When a (010) film of Mg<sub>2</sub>ZnSi (about 8 Å thick (on the ordered crystal's own axes), with Cd for the outermost Mg) is calculated with hybrid DFT (HSE06), the D(E) averaged from about 0.2 eV below to about 0.2 eV above E<sub>F</sub> is 0.349 states/eV per atom.
We ran rSCAN on a CsC<sub>8</sub>(10-10) slab in P6/mmm, #191 (8.6 Å film) and found that its D(E) averaged from about 0.2 eV below to about 0.2 eV above E<sub>F</sub> is 0.509 states/eV per atom.
We ran DFT (LDA) on BaAgGaGe<sub>2</sub> in I-4m2, #119 and found that its D(E) averaged from about 0.2 eV below to about 0.2 eV above E<sub>F</sub> is 0.275 states/eV per atom.
We ran r2SCAN+rVV10 on a Ti<sub>5</sub>MnPt<sub>6</sub>(001) slab in Immm, #71 (5.9 Å film) and found that its D(E) averaged from about 0.2 eV below to about 0.2 eV above E<sub>F</sub> is 0.966 states/eV per atom, its spin polarization ratio near the Fermi energy is 8.93 % and its largest single-site spin moment (m<sub>max</sub>) is 4.072 μ_B.
We ran OFR2 on NbPt<sub>3</sub>Al<sub>2</sub> in P4/mmm, #123 and found that its D(E) averaged from about 0.2 eV below to about 0.2 eV above E<sub>F</sub> is 0.505 states/eV per atom.
We ran DFT (r2SCAN) on the (110) surface of Hf2MoRu in P4/mmm (11.4 Å film) and found that its D(E) averaged from about 0.2 eV below to about 0.2 eV above E<sub>F</sub> is 1.078 states/eV per atom.
When an Ir<sub>4</sub>Ni<sub>5</sub>(110) slab in I4/mmm, #139 (5.5 Å film) is calculated with vdW-DF2, the D(E) averaged from about 0.2 eV below to about 0.2 eV above E<sub>F</sub> is 1.845 states/eV per atom.
We ran hybrid DFT (HSE06) on an Y<sub>4</sub>AgZn(110) slab in P4/mmm, #123 (7.5 Å film) and found that its D(E) averaged from about 0.2 eV below to about 0.2 eV above E<sub>F</sub> is 0.972 states/eV per atom.
We ran DFT (r2SCAN) on the (100) surface of TiMn2Ga3 in Cmmm (5.7 Å film) (remark: doubtful) and found that its D(E) averaged from about 0.2 eV below to about 0.2 eV above E<sub>F</sub> is 0.654 states/eV per atom, its spin polarization ratio near the Fermi energy is -19.93 % and its largest single-site spin moment (m<sub>max</sub>) is 4.061 μ_B.
We ran vdW-DF3-opt2 on a Sc<sub>5</sub>Zn<sub>4</sub>Al(101) slab in P4/mmm, #123 (13.0 Å film) and found that its D(E) averaged from about 0.2 eV below to about 0.2 eV above E<sub>F</sub> is 1.016 states/eV per atom.
When a FeCo<sub>4</sub>Ni<sub>8</sub>(001) slab in C2/m, #12 (10.1 Å film) is calculated with hybrid DFT (HSE06) (remark: doubtful: the cells may be in different spin or electronic states, so their differences needn't come from the stated change), the D(E) averaged from about 0.2 eV below to about 0.2 eV above E<sub>F</sub> is 0.241 states/eV per atom, the spin polarization ratio near the Fermi energy is -15.48 % and the largest single-site spin moment (m<sub>max</sub>) is 3.295 μ_B.
We ran DFT (LDA) on a Cu<sub>3</sub>Ge(311) slab in Pm-3m, #221 (4.4 Å film) and found that its D(E) averaged from about 0.2 eV below to about 0.2 eV above E<sub>F</sub> is 0.244 states/eV per atom.
When the (10-10) surface of MgY2S3 in P-3m1 (9.8 Å film) is calculated with MS0 (remark: doubtful), the D(E) averaged from about 0.2 eV below to about 0.2 eV above E<sub>F</sub> is 0.409 states/eV per atom.
We ran DFT (r2SCAN) on the (110) surface of Y3ScAl4 in P4/mmm (9.9 Å film) and found that its D(E) averaged from about 0.2 eV below to about 0.2 eV above E<sub>F</sub> is 0.539 states/eV per atom.
When the (101) surface of Ti5Te4 in I4/m (13.8 Å film) is calculated with DFT (LDA), the D(E) averaged from about 0.2 eV below to about 0.2 eV above E<sub>F</sub> is 1.010 states/eV per atom.
When Mg3Y3CuZn2 in P-62m is calculated with DFT (PBEsol), the D(E) averaged from about 0.2 eV below to about 0.2 eV above E<sub>F</sub> is 0.910 states/eV per atom, the G<sub>VRH</sub> is 29.86 GPa, the Young's modulus E in the Hill approximation is 77.09 GPa, the C<sub>11</sub> is 94.83 GPa, the C<sub>12</sub> is 35.36 GPa and the C<sub>13</sub> is 53.95 GPa.